First-principles data

According to r2SCAN meta-GGA, orthorhombic-I ZrO2 in Pbca (+0.8% biaxial strain in the (001) plane) has a largest O–ligand distance in the first coordination shell of 2.240 Å and a lattice strain perpendicular to the (001) planes of -0.552 %.
According to HSE06+BSE, cubic pyrochlore Sc2Ge2O7 has a binding energy Eb of the lowest-energy direct exciton of 0.843 eV, an E_opt (first bright exciton) of 5.002 eV and a refractive index at λ = 589 nm from the Bethe–Salpeter equation of 2.062. When Sc2Ge2O7 (C2/m) is measured, the refractive index is 1.847.
At the MN12-SX level, TaPtCoZn in F-43m, No. 216 (remark: not the ground state) shows a calculated electronic band gap of 0.00 eV.
According to evGW0@r2SCAN, BaTi4O9 in Pmmn has a calculated smallest valence-to-conduction band gap at the same k-point of 5.213 eV.
According to HSE06 hybrid DFT, W6NiGa in Pm-3, No. 200 ((110) in-plane biaxial strain of +1.2%) has an electronic DOS in a window of about ±0.2 eV centered on the Fermi energy of 0.314 states/eV per atom.
According to r2SCAN meta-GGA, ordered Mg0.6Hg0.4S in I-4m2, No. 119 has a ρ of 4.399 g/cm3, an avg. NN distance rNN of 2.484 Å, a lattice constant a of 4.089 Å, a c lattice constant of 28.65 Å and a mean distance between the sulfur site and the 4 closest atoms of 2.497 Å.
At the rev-vdW-DF2 level, ReNi5Al in P4/mmm (remark: doubtful: it includes the strain energy of another functional's geometry) shows a heat of formation of -0.02 eV per atom.
At the PET-OMat-S (machine-learned potential) level, Ti2MnFeIr2Al2 in P-4m2, No. 115 shows a minimum optical phonon frequency ω_min at the Γ point (imaginary modes negative) of 119.4 cm-1.
At the HSE06 hybrid DFT level, Hf4C3O in R-3m shows an electronic DOS in a window of about ±0.2 eV centered on the Fermi energy of 0.232 states/eV per atom.
According to DSH, C12H12N2Se2 in P-1, No. 2 has a calculated electronic band gap of 4.37 eV.
At the MACE-MPA-0 (machine-learned potential) level, Sc2NiIn8 in P4/mmm, No. 123 shows a compression modulus of 62 GPa.
According to MS-B86bl, V4SiSe8 in F-43m, No. 216 has a heat of formation of -0.66 eV per atom.
At the DFT (PBEsol) level, NpIr2Ge2 in I4/mmm, No. 139 shows a ρ of 14.76 g/cm3, an avg. NN distance rNN of 2.587 Å, a lattice constant a of 4.076 Å, a c lattice constant of 10.39 Å and a mean distance between the iridium site and the 4 closest atoms of 2.450 Å.
According to r2SCAN-L, Ca2PtRhSi2 in P2_1/m, No. 11 ((001) in-plane biaxial strain of +1.5%) has an electronic DOS in a window of about ±0.4 eV centered on the Fermi energy of 0.573 states/eV per atom.
According to SevenNet-0 (machine-learned potential), CePt2Al2 in P4/nmm, No. 129 has an arithmetic mean of the Voigt and Reuss shear moduli of 14.79 GPa, a Hill-averaged Young's modulus of 42.55 GPa, an elastic tensor component C11 of 137.2 GPa, an elastic tensor component C12 of 102.3 GPa, an elastic tensor component C13 of 110.6 GPa and an elastic tensor component C33 of 125.2 GPa.
According to r2SCAN meta-GGA, MgHg2Zn3Se6 in Pmm2, No. 25 has a hole effective mass (harmonic mean over directions) of 0.234 m_0 and a median photon energy hν for optical transitions of 5.080 eV.
According to HSE06 hybrid DFT, Ba2AlNbO6 in Fm-3m, No. 225 ((111) in-plane biaxial strain of +2%) (remark: doubtful: the result may have an error that comes from the set-up or the analysis) has a conduction-band effective mass of 1.02 m_0.
At the WC level, ordered MgSe0.125Te0.875 in Fmm2, No. 42 ((100) in-plane biaxial strain of +1.5%) shows a conduction-band effective mass of 0.17 m_0.
At the DFT (PBEsol) level, Hf5Pd in Cmmm, No. 65 (-0.5% uniaxial strain parallel to [100]) shows a calculated electronic band gap of 0.00 eV.
According to rVV10, C6H6O4 in P2_1, No. 4 (remark: doubtful) has a hole effective mass (harmonic mean over directions) of 3.717 m_0.
According to HSE06 hybrid DFT, NiSiS in Pca2_1, No. 29 has a calculated smallest valence-to-conduction band gap at the same k-point of 1.244 eV and a hole effective mass (harmonic mean over directions) of 0.363 m_0.
At the r2SCAN meta-GGA level, RuMo4Ni in P3m1, No. 156 (at 5 gigapascals) shows a volume of 14.4 A^3/atom.
At the rev-vdW-DF2 level, NaTaI6 in C2/m, No. 12 ((010) in-plane biaxial strain of -1%) shows a calculated electronic band gap of 0.86 eV.
According to HSEsol+SOC, AgInGa5 in P4/mmm, No. 123 ((110) in-plane biaxial strain of +2.4%) has a calculated electronic band gap of 0.00 eV.